## Zn2IrGe [P63/mmc, hexagonal]
DFT (PBEsol) results
density of states within about 0.2 eV of the Fermi level: 0.195 states/eV per atom

## fcc Rh, -2% equibiaxial strain in (110)
DFT (r2SCAN) results
density of states within about 0.2 eV of the Fermi level: 1.219 states/eV per atom
mean Fermi velocity: 6.430 10⁵ m/s
energy relative to the unstrained cell: 21.35 meV/atom
mean in-plane stress, positive in tension: -12.76 GPa

## SrGe5Te6 [C2/m, monoclinic]
DFT (PBEsol) results
remark: doubtful
hole mass (harmonic mean over directions): 0.109 m_e

## Rh3ReCa2 [R-3m, rhombohedral]
RPA@r2SCAN results
remark: doubtful: it includes the strain energy of another functional's geometry
energy of formation: -0.22 eV per atom

## Br3F [Cmc21, orthorhombic], under 2 GPa
HSE06+D3 results
calculated smallest direct gap: 2.990 eV
hole mass (harmonic mean over directions): 1.915 m_e

## Hf4VS4Se6 [P3m1, trigonal]
rev-vdW-DF2 results
energy of formation: -1.29 eV per atom

## Sn2Cd3Se2Te3 [C2/m, monoclinic], -1.5% equibiaxial strain in (001)
hybrid DFT (HSE06) results
density of states within about 0.2 eV of the Fermi level: 0.047 states/eV per atom
energy relative to the unstrained cell: 3.077 meV/atom
mean in-plane stress, positive in tension: -1.206 GPa

## TiB [Pnma], -2.4% biaxial strain in the (010) plane
DFT (r2SCAN) results
longest distance from Ti to its first shell of neighbours: 2.468 Å
strain normal to the (010) plane: 0.699 %

## SnAsSe [Pnna, orthorhombic]
r2SCAN+rVV10 results
density: 5.163 g/cm³
mean distance to the nearest neighbour: 2.518 Å
lattice constant a: 5.445 Å
lattice constant b: 10.86 Å
lattice constant c: 11.86 Å
mean distance from the Sn site to its 4 nearest neighbours: 2.604 Å

## HgPb5S6 [C2/m, monoclinic]
hybrid DFT (HSE06) results
calculated smallest direct gap: 1.450 eV

## SrNiMnGe2 [I-4m2], -1.5% biaxial strain in the (110) plane, other dimensions held
GAM results
density of states within about 0.2 eV of the Fermi level: 0.508 states/eV per atom
spin polarisation near the Fermi level: 20.28 %
largest spin moment on one atom: 3.628 μB

## Hf5C4O [Immm]
DFT (PBEsol) results
remark: without LO-TO splitting
top optical phonon: 638 cm⁻¹